[r2SCAN+rVV10 shifted to the HSE06 gap] K3NaPa2Se6 (space group C2/m): refractive index at 16° from [001] at a wavelength of 589 nm = 2.17, RI at 589 nm (vibration direction 19° from b) = 2.36, refractive index at 589 nm in a direction 38° from the a axis = 2.43
[r2SCAN+rVV10 shifted to the HSE06 gap] Fe1 H6 O6 P3 (space group R-3, rhombohedral): n_⊥c (λ = 589 nm) = 1.73, real part of the refractive index for E ∥ c at 589 nm = 1.81
[r2SCAN shifted to the HSE06 gap] Cl9 Na2 Nb3 (space group C2/m, monoclinic): refractive index n along [010] at λ = 589 nm = 1.98, refractive index at 41° from [001] at a wavelength of 589 nm = 1.98, refractive index at 589 nm in a direction 17° from the a axis = 2.06
[r2SCAN+U shifted to the HSE06 gap] CaMn2O4 (space group I41/a): n_⊥c (λ = 589 nm) = 2.04, real part of the refractive index for E ∥ c at 589 nm = 2.20 [lab value: CaMn2O4 (marokite, Pbcm): refractive index = 2.07 (at 589 nm, least principal value), refractive index = 2.42 (single crystal, at 589 nm, middle principal value, approximate value)]
[r2SCAN shifted to the HSE06 gap] SrCuF6 (space group P-1): refractive index at 589 nm in a direction 44° from the a axis = 2.03, refractive index at 44° from [001] at a wavelength of 589 nm = 2.07, RI at 589 nm (vibration direction 38° from b) = 2.19
[r2SCAN shifted to the HSE06 gap] B2 O6 Ra1 Ti1 (space group R-3m, rhombohedral): n_⊥c (λ = 589 nm) = 1.99, real part of the refractive index for E ∥ c at 589 nm = 1.85
[r2SCAN+rVV10 shifted to the HSE06 gap] Cs4CrS4 (space group P42/nmc): n_⊥c (λ = 589 nm) = 2.14, real part of the refractive index for E ∥ c at 589 nm = 2.09
[r2SCAN+rVV10 shifted to the HSE06 gap] C22H18Ag4N4O8 (space group P-1): refractive index at 589 nm in a direction 22° from the a axis = 1.73, refractive index at 55° from [001] at a wavelength of 589 nm = 1.97, RI at 589 nm (vibration direction 29° from b) = 2.09
[r2SCAN shifted to the HSE06 gap] Ag3 O8 Pt1 Rh3 (space group C2/m, monoclinic): refractive index at 589 nm approximately along c* = 2.84, refractive index n along [010] at λ = 589 nm = 2.94, refractive index at 589 nm in a direction 3° from the a axis = 3.03
[r2SCAN shifted to the HSE06 gap] K1 Na1 O4 Sb2 (space group C2, monoclinic): refractive index n along [010] at λ = 589 nm = 1.89, refractive index at 589 nm in a direction 23° from the a axis = 1.99, refractive index at 14° from [001] at a wavelength of 589 nm = 2.06
[r2SCAN+U shifted to the HSE06 gap] B1 Mg2 O5 Ti1 (space group Pbam, orthorhombic): n_a(589 nm) = 1.83, refractive index n along [010] at λ = 589 nm = 1.79, real part of the refractive index for E ∥ c at 589 nm = 1.85
[r2SCAN shifted to the HSE06 gap] C4 Ca1 O4 (space group I41/amd, tetragonal): n_⊥c (λ = 589 nm) = 1.61, real part of the refractive index for E ∥ c at 589 nm = 2.03
[r2SCAN+rVV10 shifted to the HSE06 gap] Na3LaNd2Te6 (space group C2/m): refractive index at 589 nm normal to the ab plane = 2.82, refractive index n along [010] at λ = 589 nm = 3.09, n_a(589 nm) = 3.09
[r2SCAN+U shifted to the HSE06 gap] O12 Sb1 Tl2 U3 (space group C2/m, monoclinic): refractive index at 589 nm in a direction 12° from the a axis = 2.04, refractive index at 21° from [001] at a wavelength of 589 nm = 2.07, refractive index n along [010] at λ = 589 nm = 2.07
[r2SCAN+U shifted to the HSE06 gap] Bi1 Cr1 O3 (space group R3c, rhombohedral): n_⊥c (λ = 589 nm) = 2.57, real part of the refractive index for E ∥ c at 589 nm = 2.51
[r2SCAN+U+rVV10 shifted to the HSE06 gap] Cl6 Na3 V1 (space group C2, monoclinic): refractive index at 589 nm normal to the ab plane = 1.71, n_a(589 nm) = 1.72, refractive index n along [010] at λ = 589 nm = 1.72